First-principles data

| Formula | System | Method | Shortest interfacial Br-Ru bond, adsorbate Br to substrate Ru [Å] |
|---|---|---|---|
| Br2 adsorbed on bare RuAl(110) | coverage 1.00 per nm², reacted: split into 2 × Br (on Ru), 1 Br-Br bond opened | r2SCAN+rVV10 | 2.54 |